Ba2P2S6 (space group P2_1/c, #14) by r2SCAN+rVV10 → bulk modulus K 29 GPa
La3Hf4N8 (space group R-3m, #166) by r2SCAN → magnetic moment 0.00 μB/atom
Sc5Hf3 (space group Amm2, #38) by r2SCAN → heat of formation 0.04 eV/atom
Mo3Ni20B6 (space group Fm-3m) by r2SCAN → crystallographic density Dx 8.90 g/cm³, E_compound − E_competing phases 1 meV per atom, atomisation energy per atom 5.30 eV/atom, density of states at the Fermi level 0.62 per eV per atom
Na8SrZnW2N8 (space group C2) by HSE06 → average volume per atom 15.2 Å3/atom
Sc2CuSi (space group Amm2), compare: mixture by LDA → LDA equilibrium volume 17.14 Å3/atom, formation energy in the local density approximation -0.583 eV/atom
TaNiGa (space group Pnma, #62) by HSE06 → calculated band-gap energy 0.00 eV
NaSc8TaW3C9F6 (space group Cm) by r2SCAN → average volume per atom 12.6 Å3/atom